Calculated properties

| Crystal | Symmetry | Case | Method | Fraction of the ballistic conductance carried by surface states (more than 75% of their weight within 5 Å of the surface) [%] |
|---|---|---|---|---|
| Al3Ni2 | P-3m1 | free-standing (10-10) slab, 2.84 nm thick,, 25 atomic planes, both outermost planes Al, [1-210] transport at 300 K, from projections onto atom-centered spheres | r²SCAN | 0.0 |